compound, case, theory, remark, d(vacancy–Zr) for the closest Zr [Å], Zr-to-vacancy distance d(Zr–vac) for the 2nd closest Zr atom [Å], distance from the vacancy to the 3rd nearest Zr atom [Å], d(vacancy–O) for the closest O [Å], O-to-vacancy distance d(O–vac) for the 2nd closest O atom [Å]
m-ZrO₂, "oxygen monovacancy (V_O), threefold O site, neutral", GGA-PBEsol, a lower structure may have been missed; this charge state may not be the stable one, 2.02, 2.06, 2.17, 2.46, 2.53